## orthorhombic Sc2Cr4Si5(010) slab [Ibam], Si termination above Cr
r2SCAN results
moment within spheres of topmost atoms (Cr): 2.55 μB

## tetragonal U2Co2Al(100) slab [P4/mbm], a half-occupied layer of Al termination above Co
r2SCAN results
moment within spheres of topmost atoms (U): 1.87 μB

## BaCu(PO4)F [P212121], (001) surface, ending in BaO over O
r2SCAN results
moment within spheres of topmost atoms (Cu): 0.67 μB

## trigonal EuAl2Ge2(10-11) slab [P-3m1], Al termination above Ge
r2SCAN results
moment within spheres of topmost atoms (Eu): 6.83 μB

## orthorhombic EuMgPb(101) slab [Pnma], Pb termination above Eu
r2SCAN results
moment within spheres of topmost atoms (Eu): 6.95 μB

## hexagonal RbNiBr3(11-20) slab [P63/mmc], a half-occupied layer of RbNiBr termination above Br
r²SCAN+U+rVV10 results
moment within spheres of topmost atoms (Ni): 1.62 μB

## Gd2MoO6 [C2/c], (010) surface, ending in 2 O over 2 O, 2 O and 3 Gd
r2SCAN results
moment within spheres of topmost atoms (Gd): 6.75 μB

## Gd2CCl [R-3m], (01-12) surface, ending in Gd over CCl
r2SCAN results
moment within spheres of topmost atoms (Gd): 7.01 μB

## tetragonal FeIr4(101) slab [I4/m], a half-occupied layer of Fe termination above Ir
r2SCAN results
moment within spheres of topmost atoms (Fe): 3.34 μB

## C15 ZrZn2(100) slab [Fd-3m], a half-occupied layer of Zn termination above Zr
r2SCAN results
moment within spheres of topmost atoms (Zr): 0.52 μB

## Ba3Ta2VO9 [P-3m1], (0001) surface, ending in half a plane of V over Ba
r²SCAN+U results
moment within spheres of topmost atoms (V): 1.76 μB

## NiCr2Se4 [C2/m], (40-1) surface, ending in half a plane of Ni over Se
r2SCAN results
moment within spheres of topmost atoms (Ni): 0.96 μB
moment within spheres of topmost atoms (Cr): 2.71 μB